DFT results

PBEsol run on Nb (space group Im-3m), Zn migration by the vacancy mechanism, path: the lowest for long-range travel, on Nb's site, paired with a vacancy of Nb (remark: an unconfirmed saddle) finished: barrier height for migration = 0.64 eV
PBEsol run on hexagonal close-packed Ti, Ti-vacancy-assisted migration of Ti-site Sn, path: the lowest for long-range travel within one plane finished: barrier height for migration = 0.51 eV
HSE06 run on 4H-SiC, C-vacancy-assisted migration of C-site B, path: the lowest for long-range travel within one plane, charge +1 (remark: not checked against measurements) finished: barrier height for migration = 5.31 eV
optB86b-vdW on r²SCAN geometries run on TaC (space group Fm-3m), Ru migration by the vacancy mechanism, on Ta's site, paired with a vacancy of Ta (remark: not checked against measurements; activation energies built on it missed their lab check) finished: migration barrier in all three dimensions = 4.81 eV, highest saddle-point energy for solute jumps, relative to the most stable solute–vacancy pair = 3.20 eV
HSE06 run on corundum (Al2O3), interstitial Mg (Mg_i) diffusion, path: the lowest for long-range travel, charge +2 (remark: not checked against measurements) finished: barrier height for migration = 2.69 eV, volume of migration, defined as +∂Em/∂p = 10.3 Å³, slope of migration energy vs. tensile biaxial strain in the (001) plane = -28 meV/%, minimum strain derivative of the migration barrier over orientations, uniaxial stress along [100] (tensile strain positive) = -34 meV/%, maximum strain derivative of the migration barrier over orientations, uniaxial stress along [100] (tensile strain positive) = 11 meV/%
r²SCAN run on Mo vacancy on Al/Mo-terminated A15 Mo3Al(100), ideal cut, lowest-energy termination (remark: this method missed its lab check on pure metals' adatoms; a lower path may exist; may include the magnetism of the slab's underside; uses lower magnetic states in which it wasn't relaxed; this ideal face wouldn't be stable in equilibrium) finished: activation energy for migration along the faster of two orthogonal surface axes = 1.46 eV, activation energy of diffusion, formation plus migration (along the faster of two perpendicular surface axes, stoichiometric crystal at 300 °C) = 2.50 eV, activation energy for migration along the slower of two orthogonal surface axes = 2.90 eV, activation energy of diffusion, formation plus migration (along the slower of two perpendicular surface axes, stoichiometric crystal at 300 °C) = 3.95 eV
PBEsol on r²SCAN geometries run on Al1 Ni1 (space group Pm-3m), vacancy-mediated migration of Li, on Ni's site, paired with a vacancy of Ni (remark: not checked against measurements; an upper bound; activation energies built on it missed their lab check) finished: migration barrier in all three dimensions = 2.71 eV, highest saddle-point energy for solute jumps, relative to the most stable solute–vacancy pair = 1.77 eV
RPBE+D4 run on diffusion of the Mo self-interstitial along the coincidence interface of tetragonal MoSi2(110) with two sheets of graphene, matched at 4:13 surface cells, rotated by 13.9°, graphene strained by 2.1% and 1.8% (remark: the same calculation in r2SCAN missed its lab check; an idealized interface; its dispersion energy is unsure) finished: ΔEm ([-111]) = 0.89 eV, in-plane diffusion barrier normal to [-111] = 0.89 eV, lowest-direction migration energy relative to bulk = -0.45 eV, migration barrier in the easiest direction minus the bulk's, plus the segregation energy = -7.29 eV
optB86b-vdW on r²SCAN geometries run on W (space group Pm-3n), vacancy-mediated migration of Co, on W's site, paired with a vacancy of W (remark: not checked against measurements) finished: migration barrier Em (∥ [001]) = 2.77 eV, upper bound on the migration barrier for three-dimensional diffusion = 2.84 eV, highest saddle-point energy for solute jumps, relative to the most stable solute–vacancy pair = 2.39 eV, Eb(solute–vacancy), with Eb > 0 for attraction = 0.08 eV
RPBE on r²SCAN geometries run on Mo (space group Im-3m), Ru migration by the vacancy mechanism, on Mo's site, paired with a vacancy of Mo (remark: not checked against measurements) finished: migration barrier in all three dimensions = 1.12 eV, highest saddle-point energy for solute jumps, relative to the most stable solute–vacancy pair = 0.96 eV, Eb(solute–vacancy), with Eb > 0 for attraction = 0.40 eV
r²SCAN run on atomic Al adsorbed on an L1_2 Al3Sc(211) slab ending in a mixed Al–Sc layer, ideal cut, lowest-energy termination (remark: this method missed its lab check on pure metals' adatoms; uses lower magnetic states in which it wasn't relaxed) finished: migration energy Em for motion along [01-1] = 0.76 eV, activation energy Q for [01-1] diffusion, formation plus migration, at exact stoichiometry and 300 °C = 0.97 eV, Em (⊥ [01-1]) = 1.49 eV, activation energy for diffusion perpendicular to [01-1] (formation + migration), stoichiometric crystal at 300 °C = 1.69 eV, ΔE_mig (⊥ [01-1], relative to lowest metastable state on path) = 1.22 eV
PBEsol on r²SCAN geometries run on Ni1 Si1 (space group Pnma), interstitial Pd (Pd_i) diffusion, axes b < a < c (remark: not checked against measurements) finished: migration barrier Em (∥ [010]) = 2.60 eV, Em in the (100) plane = 2.75 eV, migration barrier in all three dimensions = 2.75 eV, solution energy at the highest saddle point, relative to bulk Pd = 3.37 eV, ΔE (true interstitial − most stable form, on a host atom's site) = 1.64 eV, migration barrier for purely interstitial diffusion, without occupying a host lattice site = 1.56 eV